amorphous In-Ga oxide (In:Ga = 2:1), O atom (bonded to 3 In and 1 Ga; 2.57 Å from the defect) at interstitial H (charge +1; as a hydroxyl; nearest metals In at 2.4 Å, In at 2.4 Å, In at 3.0 Å, Ga at 3.1 Å and Ga at 3.1 Å) by r²SCAN (remark: such values missed their lab check; a learned potential made the glass) → NQCC C_Q for ¹⁷O 1.45 MHz, ηQ 0.87
reaction Ru(Me-amd)2(CO)2* → Ru(CH3NC(CH3)NCH2)(Me-amd)(CO)2* + H* on Ru(10-15) precovered with 11.8 H per nm², 1.69 nm² cell, Me-amd: N,N'-dimethylacetamidinate by rev-vdW-DF2 (remark: this method missed its lab check on clean surfaces' barriers; any barrier to entering the layer is left out) → apparent activation energy relative to the gas-phase reactant -3.32 eV